DFT results

- interstitially dissolved O in the subsurface region of NiSi(111) terminated by Ni and Si, axes b < a < c, the most weakly bound atom of an adsorbed layer of 5.2 O atoms/nm² (4 per cell), with the others left on the surface, most stable site 2.15 to 4.3 Å deep: rev-vdW-DF2 (remark: the layer reconstructs the surface, and other reconstructions may be lower) signed vertical distance of O above the clean slab's top atoms -3.23 Å, distance from the oxygen atom to its nearest silicon neighbor 1.77 Å, distance from the oxygen atom to its nearest nickel neighbor 2.04 Å, nearest-neighbor O–O distance between this atom and the rest of the layer 4.72 Å, net Bader charge of O -1.64 e
- O_Al defect 2.5 Å beneath the Al/Sc-terminated (111) surface of Al3Sc, O relaxes off the site: rev-vdW-DF2 (remark: metastable, as the impurity lies lower away from the site) signed vertical distance of O above the clean slab's top atoms -1.48 Å, off-site displacement of O 1.67 Å, distance from the oxygen atom to its nearest aluminum neighbor 1.91 Å, distance from the oxygen atom to its nearest scandium neighbor 2.11 Å, net Bader charge of O -1.63 e, greatest distance moved by a host atom 0.75 Å